DFT results

With PBEsol, we obtain for Ba$_{3}$Ge$_{2}$Si$_{2}$ in Immm a density of states N(E) averaged over approximately E$_{F}$ ± 0.4 eV of 0.560 states/eV per atom.

With HSE06, we obtain for SnVW$_{2}$S$_{8}$ in Cm a density of states N(E) averaged over approximately E$_{F}$ ± 0.4 eV of 0.284 states/eV per atom.

With HSE06, we obtain for Ga$_{2}$AlCuIr$_{4}$ in Amm2 a density of states N(E) averaged over approximately E$_{F}$ ± 0.4 eV of 0.222 states/eV per atom and a ΔE$_{mix}$ vs. I4/mmm Ir$_{4}$CuGa$_{3}$ and I4/mmm Ir$_{4}$CuAl$_{3}$ of 3.060 meV atom⁻¹.

Calculations on TaSn3S2Se6 in P3m1 with r²SCAN+D3(BJ) yield a density of states N(E) averaged over approximately E$_{F}$ ± 0.4 eV of 0.206 states/eV per atom.